Calculated properties

Q: What does HSE06 (on a learned potential's structures, which DFT didn't relax again where its forces were small, with any size correction from that potential's own relaxations, and in HSE06's lattice) give for spinel Ni₂GeO₄ (ion: Li, by: interstitial, directions: 1)?
A: The migration barrier for interstitial Li along the easiest path, by HSE06 is 0.273 eV.